orthorhombic Ni1 O4 Te1 (space group Imma, No. 74)
functional: r2SCAN+U
nickel 3d occupation number per atom: 8.2
nickel 3d band centre (filled states only, valence band top at zero): -2.68 eV
tellurium 5s occupation number per atom: 0.8
tellurium 5s band centre (filled states only, valence band top at zero): -10.24 eV
tellurium 5p occupation number per atom: 1.3
tellurium 5p band centre (filled states only, valence band top at zero): -6.16 eV

Ti4SnSb (space group I4mm)
functional: r2SCAN meta-GGA
antimony 5s occupation number per atom: 1.5
barycentre of the filled part of the Sb 5s band referenced to the Fermi energy: -10.52 eV
antimony 5p occupation number per atom: 3.8
barycentre of the filled part of the Sb 5p band referenced to the Fermi energy: -3.83 eV

rhombohedral H4 Mn1 O4 P2 (space group R$\bar{3}$, No. 148)
functional: r2SCAN meta-GGA
manganese 3d occupation number per atom: 5.2
manganese 3d band centre (filled states only, valence band top at zero): -1.40 eV
hydrogen 1s occupation number per atom: 1.0
hydrogen 1s band centre (filled states only, valence band top at zero): -5.91 eV
phosphorus 3p occupation number per atom: 1.9
phosphorus 3p band centre (filled states only, valence band top at zero): -6.90 eV

tetragonal Ag1 Sb2 Sr1 (space group P4/nmm, No. 129)
functional: r2SCAN+rVV10
silver 4d occupation number per atom: 9.8
barycentre of the filled part of the Ag 4d band referenced to the Fermi energy: -4.75 eV
antimony 5s occupation number per atom: 1.8
barycentre of the filled part of the Sb 5s band referenced to the Fermi energy: -8.95 eV
antimony 5p occupation number per atom: 3.9
barycentre of the filled part of the Sb 5p band referenced to the Fermi energy: -2.13 eV

hexagonal In6 Sb2 Zn1 (space group P$\bar{6}$2m, No. 189)
functional: r2SCAN+rVV10
antimony 5s occupation number per atom: 1.6
barycentre of the filled part of the Sb 5s band referenced to the Fermi energy: -9.07 eV
antimony 5p occupation number per atom: 3.3
barycentre of the filled part of the Sb 5p band referenced to the Fermi energy: -3.14 eV

orthorhombic Ca1 Ga1 Ge1 (space group Imm2, No. 44)
functional: r2SCAN meta-GGA
germanium 4p occupation number per atom: 3.4
barycentre of the filled part of the Ge 4p band referenced to the Fermi energy: -3.30 eV

K$_{2}$Fe(SO$_{4}$)$_{2}$·6H$_{2}$O Tutton salt
functional: r2SCAN+U
sulfur 3p occupation number per atom: 1.2
sulfur 3p band centre (filled states only, valence band top at zero): -7.60 eV
oxygen 2p occupation number per atom: 5.0
oxygen 2p band centre (filled states only, valence band top at zero): -4.97 eV

tetragonal In3 Pt4 Sr2 Y1 (space group P$\bar{4}$m2, No. 115)
functional: r2SCAN meta-GGA
yttrium 4d occupation number per atom: 2.0
barycentre of the filled part of the Y 4d band referenced to the Fermi energy: -2.68 eV
platinum 5d occupation number per atom: 9.2
barycentre of the filled part of the Pt 5d band referenced to the Fermi energy: -3.12 eV
indium 5s occupation number per atom: 1.3
barycentre of the filled part of the In 5s band referenced to the Fermi energy: -5.90 eV

Sc6MgPt5 (space group Immm)
functional: r2SCAN meta-GGA
scandium 3d occupation number per atom: 1.9
barycentre of the filled part of the Sc 3d band referenced to the Fermi energy: -2.62 eV
platinum 5d occupation number per atom: 9.0
barycentre of the filled part of the Pt 5d band referenced to the Fermi energy: -3.75 eV

orthorhombic Al1 Bi3 Sr3 (space group Cmce, No. 64)
functional: r2SCAN+rVV10
aluminum 3p occupation number per atom: 2.1
bismuth 6s occupation number per atom: 1.7
bismuth 6s band centre (filled states only, valence band top at zero): -10.36 eV
bismuth 6p occupation number per atom: 4.5
bismuth 6p band centre (filled states only, valence band top at zero): -1.60 eV

trigonal Cl6 K1 Na1 Os1 (space group P312, No. 149)
functional: r2SCAN+rVV10
potassium 3p occupation number per atom: 6.0
potassium 3p band centre (filled states only, valence band top at zero): -12.96 eV
osmium 5d occupation number per atom: 6.0
osmium 5d band centre (filled states only, valence band top at zero): -3.56 eV
chlorine 3p occupation number per atom: 5.5
chlorine 3p band centre (filled states only, valence band top at zero): -3.22 eV

monoclinic Ca1 Ge1 O5 Zr1 (space group C2/c, No. 15)
functional: r2SCAN meta-GGA
oxygen 2p occupation number per atom: 5.1
oxygen 2p band centre (filled states only, valence band top at zero): -1.92 eV

triclinic Ag1 Cu1 Pu1 S3 (space group P$\bar{1}$, No. 2)
functional: r2SCAN meta-GGA
silver 4d occupation number per atom: 9.8
barycentre of the filled part of the Ag 4d band referenced to the Fermi energy: -4.06 eV
copper 3d occupation number per atom: 9.6
barycentre of the filled part of the Cu 3d band referenced to the Fermi energy: -2.52 eV
plutonium 6d occupation number per atom: 2.3
plutonium 5f occupation number per atom: 5.2

monoclinic Co1 K1 Mn1 S3 (space group P2$_{1}$/m, No. 11)
functional: r2SCAN meta-GGA
potassium 3p occupation number per atom: 6.0
potassium 3p band centre (filled states only, valence band top at zero): -14.35 eV
cobalt 3d occupation number per atom: 7.5
cobalt 3d band centre (filled states only, valence band top at zero): -2.61 eV
manganese 3d occupation number per atom: 5.3
manganese 3d band centre (filled states only, valence band top at zero): -3.49 eV

tetragonal Ba1 Ga3 Ge1 (space group I4mm, No. 107)
functional: r2SCAN meta-GGA
barium 5p occupation number per atom: 5.9
barycentre of the filled part of the Ba 5p band referenced to the Fermi energy: -14.13 eV
gallium 4s occupation number per atom: 1.2
barycentre of the filled part of the Ga 4s band referenced to the Fermi energy: -6.44 eV
gallium 4p occupation number per atom: 2.2
barycentre of the filled part of the Ga 4p band referenced to the Fermi energy: -3.73 eV

Ag5(SeO4)F2 (space group Amm2)
functional: r2SCAN meta-GGA
fluorine 2p occupation number per atom: 5.7
barycentre of the filled part of the F 2p band referenced to the Fermi energy: -5.43 eV